## Ca2AlGeAs (space group P-1), neutral missing Al atom, 30-site supercell, all Δμ = 0 relative to the elemental phases
HSE06 hybrid DFT results
remark: doubtful: it includes the strain energy of another functional's geometry
defect formation energy: 2.1 eV

## Zr3TiS8, neutral missing S atom (next to 3 Zr) in a sheet, 36-site supercell, all Δμ = 0 relative to the elemental phases
DFT (PBEsol) results
remark: doubtful
defect formation energy: 2.8 eV

## Sc5Si2Sb (space group Fmmm), neutral Si-on-Sb antisite, 32-atom cell, from the pure elements
DFT-LDA results
remark: doubtful: it includes the strain energy of another functional's geometry
defect formation energy: 1.0 eV

## In7GaSe6S2 (space group Pm), neutral interstitial O atom, 32-site supercell, all Δμ = 0 relative to the elemental phases
MACE-MPA-0+D3(BJ) (machine-learned potential) results
defect formation energy: -2.3 eV

## pyrite copper disulfide, neutral Cu antisite on the S site, 24-atom host supercell, S-rich regime
MACE-MPA-0 (machine-learned potential) results
defect formation energy: 1.2 eV

## Ta2RuSi2 (space group C2/m), neutral Si vacancy, 30-atom cell, from the pure elements
HSE06 hybrid DFT results
remark: doubtful: it includes the strain energy of another functional's geometry
defect formation energy: 3.7 eV

## CsPb2Cl5 (space group Immm), neutral missing Cs atom, 32-site supercell, all Δμ = 0 relative to the elemental phases
r2SCAN meta-GGA results
defect formation energy: 5.4 eV

## CoNi6Cu (space group P4/mmm), neutral Cu-on-Ni antisite (next to 4 Co and 8 Ni), 32-atom cell, from the pure elements
SevenNet-0 (machine-learned potential) results
defect formation energy: 0.1 eV

## Ba2Pt6BSb (space group R-3m), neutral Ba self-interstitial, 30-site supercell, all Δμ = 0 relative to the elemental phases
rev-vdW-DF2 results
remark: doubtful: it includes the strain energy of another functional's geometry
defect formation energy: 2.0 eV

## CuGaSiSe4 (space group I-4), neutral missing Si atom, 35-site supercell, all Δμ = 0 relative to the elemental phases
DFT (PBEsol) results
defect formation energy: 2.4 eV

## Mg3Cd5S6Se2 (space group Cm), neutral missing S atom (site 6 of 6), 32-site supercell, all Δμ = 0 relative to the elemental phases
HSE06 hybrid DFT results
remark: doubtful: it includes the strain energy of another functional's geometry
defect formation energy: 3.6 eV

## RbGaHf2O6 (space group P4/mmm), neutral missing O atom (4-fold site), 30-site supercell, all Δμ = 0 relative to the elemental phases
r2SCAN meta-GGA results
defect formation energy: 2.3 eV

## Sr2AgGeSi2 (space group Fmmm), neutral interstitial O atom, 24-site supercell, all Δμ = 0 relative to the elemental phases
DFT-LDA results
remark: doubtful: it includes the strain energy of another functional's geometry
defect formation energy: -4.0 eV

## Hf2TiVO8 (space group Pmmm), neutral O vacancy (next to 2 Hf and 1 V), 36-atom cell, from the pure elements
HSE06 hybrid DFT results
remark: doubtful: it includes the strain energy of another functional's geometry
defect formation energy: 4.7 eV

## Ba3Ir4In4 (space group I-42m), neutral Ir-on-In antisite, 33-atom cell, from the pure elements
r2SCAN+SOC results
remark: doubtful: it includes the strain energy of another functional's geometry
defect formation energy: 1.1 eV

## Y3Sc2InN6 (space group P4mm), neutral missing Y atom (site 2 of 3), 48-site supercell, all Δμ = 0 relative to the elemental phases
r2SCAN+D3(BJ) results
defect formation energy: 9.4 eV

## Sn3TeSe3 (space group P21/m), neutral missing Se atom (4-fold site), 28-site supercell, all Δμ = 0 relative to the elemental phases
rev-vdW-DF2 results
remark: doubtful: it includes the strain energy of another functional's geometry
defect formation energy: 0.9 eV

## Na5H4F (space group R-3m), neutral Na vacancy (site 3 of 3), 30-atom cell, from the pure elements
HSE06 hybrid DFT results
remark: doubtful: it includes the strain energy of another functional's geometry
defect formation energy: 3.6 eV

## Ta2W2S3Se5 (space group P3m1), neutral S antisite on the W site (site 2 of 2), 36-site supercell, all Δμ = 0 relative to the elemental phases
HSE06 hybrid DFT results
remark: doubtful: it includes the strain energy of another functional's geometry
defect formation energy: 5.3 eV

## AuIn (space group P21/m), neutral Au antisite on the In site, 24-atom host supercell, Au-rich regime
r2SCAN meta-GGA results
defect formation energy: 0.3 eV

## Ta2Ti3C5 (space group R-3m), neutral Ti vacancy (site 2 of 2), 40-atom cell, from the pure elements
r2SCAN-L results
remark: doubtful: it includes the strain energy of another functional's geometry
defect formation energy: 7.2 eV

## Hf4Ir3Cu (space group Pmm2), neutral Ir vacancy (site 1 of 3), 32-atom cell, from the pure elements
r2SCAN meta-GGA results
defect formation energy: 2.8 eV

## SnSi3 (space group P3m1), neutral missing Sn atom (site 2 of 3), 36-atom host supercell, Si-rich regime
DFT (PBEsol) results
defect formation energy: 2.7 eV

## InGa2AlP4 (space group Amm2), neutral Al-on-In antisite (site 1 of 2), 32-atom cell, from the pure elements
r2SCAN meta-GGA results
defect formation energy: -0.8 eV